Calculated properties

formula	space group	theory	thermoelastic relaxation strength ΔTE (HSE06, T = 300 K) [parts per thousand]
triclinic Si3PON5	P1	derived from first-order quasi-harmonic phonons in HSE06 (with r2SCAN's k-mesh correction)	0.19